According to HSE06, Ni substituting for Cu in BaCuSn [P-6m2] (1 in 8) has a substitution energy of 0.43 eV.
According to vdW-DF2, N_{O} (site 7 of 7) in triclinic CsHS2O7 [P-1, No. 2] (site fraction 1/28) (remark: doubtful: it includes the strain energy of another functional's geometry) has a substitution energy of 3.89 eV.